{"compound": "Bi3SbSe3", "space_group": "P21/m", "method": "DSH", "calculated widest gap near the Fermi level [eV]": 0.616, "calculated gap between filled and empty levels [eV]": 0.616}
{"compound": "InGaAl2P4", "space_group": "P-4m2", "system": "lead on the aluminum site (site 3 of 3), 1 in 8", "method": "r2SCAN-L", "calculated widest gap near the Fermi level [eV]": 0.692, "calculated gap between filled and empty levels [eV]": 0.000}
{"compound": "α-GeSe", "space_group": "Pnma", "system": "iron on the germanium site, 1 in 16", "lab value": "undoped GeSe (orthorhombic, Pnma): band gap = 1.16 eV", "method": "DFT-LDA", "remark": "doubtful", "calculated widest gap near the Fermi level [eV]": 0.276}
{"compound": "Ag2HgBr2I2", "space_group": "C2", "method": "HSE06 hybrid DFT", "calculated widest gap near the Fermi level [eV]": 2.310, "calculated gap between filled and empty levels [eV]": 2.310}
{"compound": "H2Ti6O13", "space_group": "C2/m", "method": "HSE06 hybrid DFT", "calculated widest gap near the Fermi level [eV]": 4.682, "calculated gap between filled and empty levels [eV]": 4.682}
{"compound": "KBrF4", "space_group": "I4/mcm", "system": "Se substituting for F, 1 in 16", "method": "DFT (PBEsol)", "remark": "doubtful", "calculated widest gap near the Fermi level [eV]": 1.787}
{"compound": "perovskite LaLuO3", "lab value": "optical gap = 5.6 eV (perovskite)", "method": "HSE06 hybrid DFT", "calculated widest gap near the Fermi level [eV]": 6.361, "calculated gap between filled and empty levels [eV]": 6.361}
{"compound": "Pb3CdSe3Te", "space_group": "R3m", "method": "DD-RSH-CAM", "calculated widest gap near the Fermi level [eV]": 0.911, "calculated gap between filled and empty levels [eV]": 0.911}
{"compound": "LaAuSTe", "space_group": "Pbcm", "system": "As substituting for S, 1 in 8", "method": "HSE06 hybrid DFT", "calculated widest gap near the Fermi level [eV]": 0.994, "calculated gap between filled and empty levels [eV]": 0.000}
{"compound": "Al2NP", "space_group": "Pmn21", "method": "DSH", "calculated widest gap near the Fermi level [eV]": 1.122, "calculated gap between filled and empty levels [eV]": 1.122}
{"compound": "Ga5AlN4P2", "space_group": "P3", "system": "neutral P vacancy (next to 1 Al and 3 Ga), 36-atom cell", "method": "HSE06 hybrid DFT", "calculated widest gap near the Fermi level [eV]": 1.565, "calculated gap between filled and empty levels [eV]": 0.000}
{"compound": "hexagonal perovskite Ba5Ta4O15", "lab value": "optical gap = 3.97 eV (hexagonal layered perovskite, powder, 298 K, UV-vis diffuse reflectance)", "method": "MVS", "calculated widest gap near the Fermi level [eV]": 3.849, "calculated gap between filled and empty levels [eV]": 3.849}
{"compound": "B3N2As", "space_group": "I-4m2", "system": "neutral B vacancy (next to 4 N), 30-atom cell", "method": "mTASK", "calculated widest gap near the Fermi level [eV]": 1.268, "calculated gap between filled and empty levels [eV]": 0.000}
{"compound": "Mg3BN3", "space_group": "P4/mmm", "method": "HISS", "calculated widest gap near the Fermi level [eV]": 2.034, "calculated gap between filled and empty levels [eV]": 2.034}
{"compound": "2H-YCuO2", "space_group": "P63/mmc", "system": "titanium on the yttrium site, 1 in 8", "lab value": "undoped YCuO2 (phase not stated): optical gap = 3.5 eV", "method": "HSE06 hybrid DFT", "remark": "doubtful", "calculated widest gap near the Fermi level [eV]": 2.674}
{"compound": "CsLaTe2", "space_group": "R3m", "system": "bismuth on the tellurium site (site 1 of 2), 1 in 14", "method": "r2SCAN meta-GGA", "calculated widest gap near the Fermi level [eV]": 1.229, "calculated gap between filled and empty levels [eV]": 0.267}
{"compound": "Ba2LuBiO6", "space_group": "C2/m", "method": "DD-r2SCANH", "calculated widest gap near the Fermi level [eV]": 4.097, "calculated gap between filled and empty levels [eV]": 4.097}
{"compound": "thortveitite-type Ca2As2O7", "space_group": "C2/m", "system": "P substituting for As, 1 in 6", "method": "WC", "calculated widest gap near the Fermi level [eV]": 3.727, "calculated gap between filled and empty levels [eV]": 3.727}
{"compound": "rhombohedral BiFeO3", "system": "gold on the iron site, 1 in 8", "method": "DD-PBE0", "calculated widest gap near the Fermi level [eV]": 1.433, "calculated gap between filled and empty levels [eV]": 1.433, "net spin moment of the cell [μB]": 3, "largest spin moment on one atom [μB]": 3.811}
{"compound": "W2Mo2S5Te3", "space_group": "Pm", "method": "r2SCAN meta-GGA", "calculated widest gap near the Fermi level [eV]": 0.643, "calculated gap between filled and empty levels [eV]": 0.643}
{"compound": "Mg2C3", "space_group": "C2/m", "system": "silver on the magnesium site, 1 in 24", "method": "HSE06 hybrid DFT", "remark": "doubtful: a hybrid seldom loses a moment, so this one has probably kept a false state from its start", "calculated widest gap near the Fermi level [eV]": 1.761, "calculated gap between filled and empty levels [eV]": 0.000, "net spin moment of the cell [μB]": 0.000, "largest spin moment on one atom [μB]": 0.000}
{"compound": "Cd3STe2", "space_group": "P3m1", "system": "neutral Te vacancy (site 4 of 4), 48-atom cell", "method": "r2SCAN meta-GGA", "calculated widest gap near the Fermi level [eV]": 0.610, "calculated gap between filled and empty levels [eV]": 0.610}
{"compound": "ZrTiGe2O8", "space_group": "Cm", "system": "neutral hydrogen interstitial, 36-atom cell", "method": "LC-ωPBE", "remark": "doubtful", "calculated widest gap near the Fermi level [eV]": 7.377}
{"compound": "CaSn2S5", "space_group": "Pmmn", "system": "neutral Ca vacancy, 32-atom cell", "method": "HSE06+D3(BJ)", "calculated widest gap near the Fermi level [eV]": 1.323, "calculated gap between filled and empty levels [eV]": 1.323, "net spin moment of the cell [μB]": 2, "largest spin moment on one atom [μB]": 0.357}
{"compound": "Hg2Zn3S5", "space_group": "Cm", "system": "gold on the zinc site (site 3 of 3), 1 in 9", "method": "r2SCAN meta-GGA", "calculated widest gap near the Fermi level [eV]": 0.892, "calculated gap between filled and empty levels [eV]": 0.000}
{"compound": "Sr2CaP2O8", "space_group": "R-3m", "method": "DD-RSH-CAM", "calculated widest gap near the Fermi level [eV]": 9.702, "calculated gap between filled and empty levels [eV]": 9.702}
{"compound": "In2SnO5", "space_group": "Cmcm", "system": "lead on the indium site, 1 in 8", "method": "HSE06 hybrid DFT", "calculated widest gap near the Fermi level [eV]": 1.905, "calculated gap between filled and empty levels [eV]": 0.000}
{"compound": "Ca4PAsBr2", "space_group": "P2/m", "system": "selenium on the bromine site (site 2 of 2), 1 in 8", "method": "DD-RSH-CAM", "remark": "doubtful: a hybrid seldom loses a moment, so this one has probably kept a false state from its start", "calculated widest gap near the Fermi level [eV]": 1.991, "calculated gap between filled and empty levels [eV]": 0.000, "net spin moment of the cell [μB]": 0.000, "largest spin moment on one atom [μB]": 0.000}
{"compound": "Si", "space_group": "P2221", "lab value": "Si (phase not stated): band gap = 1.12 eV (298 K, indirect, bulk)", "method": "HSE06 hybrid DFT", "calculated widest gap near the Fermi level [eV]": 1.464, "calculated gap between filled and empty levels [eV]": 1.464}
{"compound": "InGa2As3", "space_group": "P-4m2", "system": "aluminum on the gallium site (site 2 of 3), 1 in 8", "method": "DD-RSH-CAM", "calculated widest gap near the Fermi level [eV]": 0.942, "calculated gap between filled and empty levels [eV]": 0.942}
{"compound": "Rb2Ag2ZrSe2Te2", "space_group": "C2", "system": "barium on the rubidium site, 1 in 8", "method": "DD-r2SCANH", "calculated widest gap near the Fermi level [eV]": 1.948, "largest spin moment on one atom [μB]": 0.334}
{"compound": "AgZrPO5", "space_group": "C2/c", "method": "HSE12s", "calculated widest gap near the Fermi level [eV]": 5.053, "calculated gap between filled and empty levels [eV]": 5.053}